{"formula": "SrCa2ZnF8", "sg": "P2/m", "xc": "r²SCAN shifted to the HSE06 gap", "589 nm refractive index along an indicatrix axis inclined at 32° to a": 1.48, "refractive index nb at 589 nm": 1.49, "principal refractive index at 589 nm (axis inclined 37° to c)": 1.49}
{"formula": "NaAgF4", "sg": "I4/mcm", "xc": "r2SCAN meta-GGA", "Ag 4d electron count per atom (filled states)": 8.9, "centroid of the occupied Ag 4d PDOS (E_VBM = 0) [eV]": -3.02, "F 2p electron count per atom (filled states)": 5.6, "centroid of the occupied F 2p PDOS (E_VBM = 0) [eV]": -2.15}
{"formula": "Al3 Pd1 Zr2", "sg": "P63/mmc, hexagonal", "xc": "r2SCAN meta-GGA", "Zr 4d PDOS at EF (states/eV/Zr atom)": 0.96, "Pd 4d PDOS at EF (states/eV/Pd atom)": 0.23, "Al 3p PDOS at EF (states/eV/Al atom)": 0.17}
{"formula": "Hf2TiFe2Pd2As4", "sg": "Pm", "xc": "r2SCAN meta-GGA", "saturation magnetisation μ_0M_s [T]": 0.26, "spin polarization P at the Fermi energy [%]": -53}
{"formula": "B7 Cr3 I1 O13", "sg": "F-43c, cubic", "xc": "r²SCAN+U", "mean net atomic charge of Cr from Bader analysis [e]": 1.48, "mean net atomic charge of B from Bader analysis [e]": 2.43, "mean net atomic charge of O from Bader analysis [e]": -1.60, "mean net atomic charge of I from Bader analysis [e]": -0.68}
{"formula": "Br2 Dy1 Er1 O2", "sg": "P4mm, tetragonal", "xc": "r²SCAN+rVV10 shifted to the HSE06 gap", "zero-frequency electronic refractive index": 1.99, "ion-clamped dielectric constant": 3.95, "refractive index n (λ = 589 nm)": 2.03, "double refraction at long wavelengths": 0.096, "optical birefringence at 589 nm": 0.104, "Abbe's number": 39}
{"formula": "In3 Zn1", "sg": "R-3m, rhombohedral", "xc": "r2SCAN meta-GGA", "mean net atomic charge of Zn from Bader analysis [e]": -0.10, "mean net atomic charge of In from Bader analysis [e]": 0.03}
{"formula": "Ca3 Mg1 Zn4", "sg": "P4/mmm, tetragonal", "xc": "r2SCAN meta-GGA", "unscreened Drude plasma energy [eV]": 5.84, "minimum unscreened plasma energy over polarizations [eV]": 5.41, "lowest plasmon excitation energy [eV]": 11.36, "−ε1/ε2 at 633 nm": 0.86, "solar absorptivity of the opaque material [%]": 24, "luminous transmittance of a 10 nm thick film [%]": 37}